compound  symmetry  system  theory  elastic strain energy [meV per atom]  mean in-plane stress (negative in compression) [GPa]
alpha-CsCl  -  (111) biaxial strain, ε∥ = +1.5%, ε⊥ = 0  PBEsol  1.624  0.583
ZrGeO₄  I4̄m2, No. 119  +1.5% equibiaxial strain in (110)  LDA  3.630  3.353